Y3NiIn3Si2 (P31m), neutral Y-on-In antisite, 27-atom cell | DFT-r2SCAN | mean radial displacement of the defect's first coordination shell (positive outward) 0.036 Å | maximum displacement of a host atom from its unrelaxed position 0.108 Å
orthorhombic Co7Ge (Pmm2), neutral Co vacancy (site 1 of 5), supercell of 32 atoms | DFT-r2SCAN | mean radial displacement of the defect's first coordination shell (positive outward) -0.031 Å | maximum displacement of a host atom from its unrelaxed position 0.048 Å
tetragonal CoNi3CuAl5 (P4mm), neutral Ni vacancy (site 2 of 3), supercell of 40 atoms | DFT-r2SCAN | mean radial displacement of the defect's first coordination shell (positive outward) -0.062 Å | maximum displacement of a host atom from its unrelaxed position 0.068 Å
monoclinic CdSnZn2O4 (Pm), neutral Cd-on-Zn antisite (site 2 of 2), supercell of 32 atoms | r2SCAN+D3(BJ) (remark: doubtful: a label or description may not fit the structure that was computed) | mean radial displacement of the defect's first coordination shell (positive outward) 0.181 Å | maximum displacement of a host atom from its unrelaxed position 0.209 Å
Na2MnSiSe4 (P-4), neutral Mn-on-Na antisite (site 3 of 3), 32-atom cell | DFT-r2SCAN | mean radial displacement of the defect's first coordination shell (positive outward) -0.219 Å | maximum displacement of a host atom from its unrelaxed position 0.278 Å
triclinic Sr3AuSn3 (P-1), neutral Sr vacancy (7-fold site), supercell of 28 atoms | DFT-r2SCAN | mean radial displacement of the defect's first coordination shell (positive outward) 0.018 Å | maximum displacement of a host atom from its unrelaxed position 0.159 Å
trigonal Mo4S7Te (P3m1), neutral Mo vacancy (site 3 of 4), supercell of 36 atoms | r2SCAN+D3(BJ) | mean radial displacement of the defect's first coordination shell (positive outward) 0.023 Å | maximum displacement of a host atom from its unrelaxed position 0.331 Å
rhombohedral PtAl4Si (R-3m), neutral Pt vacancy, supercell of 24 atoms | DFT-r2SCAN | mean radial displacement of the defect's first coordination shell (positive outward) -0.163 Å | maximum displacement of a host atom from its unrelaxed position 0.756 Å
rhombohedral Sc4RhPdGa2 (R-3m), neutral Rh vacancy, supercell of 32 atoms | DFT-r2SCAN (remark: doubtful: the cell's symmetry or starting geometry may have kept it from a lower structure) | mean radial displacement of the defect's first coordination shell (positive outward) -0.014 Å | maximum displacement of a host atom from its unrelaxed position 0.034 Å
triclinic Y6Ge2Se3S (P-1), neutral Se vacancy (site 2 of 2), supercell of 36 atoms | DFT-r2SCAN | mean radial displacement of the defect's first coordination shell (positive outward) -0.001 Å | maximum displacement of a host atom from its unrelaxed position 0.039 Å
trigonal HfTa2Nb3C6 (P3m1), neutral Ta vacancy (site 1 of 2), supercell of 48 atoms | DFT-r2SCAN | mean radial displacement of the defect's first coordination shell (positive outward) 0.067 Å | maximum displacement of a host atom from its unrelaxed position 0.100 Å
trigonal Hf2Sn2S7Se (P3m1), neutral Sn vacancy (next to 3 S and 3 Se), supercell of 36 atoms | r2SCAN+D3(BJ) | mean radial displacement of the defect's first coordination shell (positive outward) -0.221 Å | maximum displacement of a host atom from its unrelaxed position 0.963 Å
triclinic CdHg6Te7 (P1), neutral Cd-on-Hg antisite (site 4 of 6), supercell of 28 atoms | DFT-PBEsol | mean radial displacement of the defect's first coordination shell (positive outward) -0.005 Å | maximum displacement of a host atom from its unrelaxed position 0.010 Å
orthorhombic ZrNiSi (Pnma), neutral Zr-on-Ni antisite, supercell of 24 atoms | DFT-r2SCAN | mean radial displacement of the defect's first coordination shell (positive outward) 0.171 Å | maximum displacement of a host atom from its unrelaxed position 0.196 Å
MgScAu4Zn2 (R-3m), neutral Au-on-Mg antisite, 32-atom cell | DFT-r2SCAN | mean radial displacement of the defect's first coordination shell (positive outward) 0.051 Å | maximum displacement of a host atom from its unrelaxed position 0.052 Å
tetragonal LaZn3Si (I4mm), neutral Zn-on-Si antisite, supercell of 25 atoms | DFT-r2SCAN | mean radial displacement of the defect's first coordination shell (positive outward) 0.018 Å | maximum displacement of a host atom from its unrelaxed position 0.075 Å
rhombohedral Ti7Al6 (R-3m), neutral Ti vacancy (6-fold site), supercell of 52 atoms | DFT-r2SCAN (remark: doubtful: the result may have an error that comes from the set-up or the analysis) | mean radial displacement of the defect's first coordination shell (positive outward) -0.142 Å
Mo2V2S7Te (P3m1), neutral Mo vacancy (6-fold site), 36-atom cell | r2SCAN+D3(BJ) | mean radial displacement of the defect's first coordination shell (positive outward) 0.026 Å | maximum displacement of a host atom from its unrelaxed position 0.335 Å
β-KP2SbSe6 (P21), neutral Se-on-Sb antisite, 40-atom cell | DFT-HSE06 | mean radial displacement of the defect's first coordination shell (positive outward) 0.018 Å | maximum displacement of a host atom from its unrelaxed position 0.211 Å
La8Ge5As (I-4), neutral La vacancy (site 2 of 2), 28-atom cell | DFT-r2SCAN | mean radial displacement of the defect's first coordination shell (positive outward) 0.003 Å | maximum displacement of a host atom from its unrelaxed position 0.433 Å
orthorhombic W4MoSi10 (Immm), neutral Si vacancy (next to 1 Mo, 5 Si and 4 W), supercell of 30 atoms | DFT-r2SCAN | mean radial displacement of the defect's first coordination shell (positive outward) -0.025 Å | maximum displacement of a host atom from its unrelaxed position 0.117 Å
Ca2MnPt4Ga3 (P-4m2), neutral Ga-on-Pt antisite (site 1 of 3), 30-atom cell | DFT-r2SCAN | mean radial displacement of the defect's first coordination shell (positive outward) 0.037 Å | maximum displacement of a host atom from its unrelaxed position 0.047 Å
orthorhombic Ta4Mo3Ir (Pmmm), neutral Mo vacancy (8-fold site), supercell of 32 atoms | DFT-r2SCAN | mean radial displacement of the defect's first coordination shell (positive outward) -0.046 Å | maximum displacement of a host atom from its unrelaxed position 0.051 Å
monoclinic Cd4Hg2Se5Te (Cm), neutral Te-on-Se antisite (site 5 of 5), supercell of 36 atoms | DFT-r2SCAN | mean radial displacement of the defect's first coordination shell (positive outward) 0.130 Å | maximum displacement of a host atom from its unrelaxed position 0.145 Å
monoclinic LaBiO3 (P21/c), neutral La vacancy, supercell of 40 atoms | DFT-PBEsol | mean radial displacement of the defect's first coordination shell (positive outward) 0.478 Å | maximum displacement of a host atom from its unrelaxed position 0.870 Å
In5Ga3Se4S4 (P1), neutral Se vacancy (site 4 of 4), 32-atom cell | r2SCAN+D3(BJ) | mean radial displacement of the defect's first coordination shell (positive outward) -0.179 Å | maximum displacement of a host atom from its unrelaxed position 0.446 Å
BSF (Amm2), neutral S vacancy, 24-atom cell | rVV10 | mean radial displacement of the defect's first coordination shell (positive outward) -0.403 Å | maximum displacement of a host atom from its unrelaxed position 0.489 Å
tetragonal MgLaSn6 (P4/mmm), neutral Mg-on-La antisite, supercell of 32 atoms | DFT-r2SCAN | mean radial displacement of the defect's first coordination shell (positive outward) -0.086 Å | maximum displacement of a host atom from its unrelaxed position 0.099 Å
CsCl-type BeTi, neutral Be vacancy, supercell of 64 atoms | DFT-r2SCAN | mean radial displacement of the defect's first coordination shell (positive outward) -0.084 Å | maximum displacement of a host atom from its unrelaxed position 0.084 Å
tetragonal AuAgCu2 (P4/mmm), neutral Au vacancy, supercell of 32 atoms | DFT-r2SCAN | mean radial displacement of the defect's first coordination shell (positive outward) -0.047 Å | maximum displacement of a host atom from its unrelaxed position 0.098 Å
triclinic In5GaNAs5 (P1), neutral In vacancy (site 3 of 5), supercell of 24 atoms | DFT-r2SCAN | mean radial displacement of the defect's first coordination shell (positive outward) -0.287 Å | maximum displacement of a host atom from its unrelaxed position 0.328 Å
Sc2NbB6 (P6/mmm), neutral B vacancy, 27-atom cell | DFT-r2SCAN | mean radial displacement of the defect's first coordination shell (positive outward) 0.131 Å | maximum displacement of a host atom from its unrelaxed position 0.182 Å